CsFeF4 [#129], Ba on the Cs site (site 2 of 2), 1 in every 4 substituted by WC (remark: not the ground state) → net spin moment of the cell 19 μB, largest spin moment on one atom 4.019 μB
LiMnSb [#129], neutral missing Sb atom, calculated in a cell of 24 atoms by DFT (PBEsol) (remark: doubtful) → net spin moment of the cell 0.332 μB, largest spin moment on one atom 3.820 μB
zinc sulfate [#62], As on the O site (site 2 of 3), with 6.25% arsenic by PBEsol+U → net spin moment of the cell 1 μB, largest spin moment on one atom 0.284 μB
CaMg6ZnO8 [#123], neutral missing Mg atom (site 3 of 3), calculated in a cell of 32 atoms by r2SCAN meta-GGA (remark: doubtful: the moment doesn't fit the electron count, so bands are partly filled on this k-mesh) → net spin moment of the cell 1.778 μB, largest spin moment on one atom 0.202 μB
Na3Cu2SbO6 [#12], Ga on the Cu site, 1 in every 6 substituted by r2SCAN meta-GGA (remark: not the ground state) → net spin moment of the cell 4 μB, largest spin moment on one atom 0.591 μB
Na3InSb2 [#14], Sn on the Sb site (site 3 of 4), 1 in every 16 substituted by DFT (PBEsol) (remark: doubtful) → net spin moment of the cell 0.331 μB, largest spin moment on one atom 0.057 μB
In2Ga4Te5Se, As on the Te site (site 3 of 5) in a sheet, 1 in every 15 substituted by DFT (PBEsol) (remark: doubtful) → net spin moment of the cell 0.497 μB, largest spin moment on one atom 0.055 μB
benitoite-type BaSi4O9, Mn on the Si site (6-fold site), 1 in every 8 substituted by r2SCAN meta-GGA → net spin moment of the cell 3 μB, largest spin moment on one atom 2.617 μB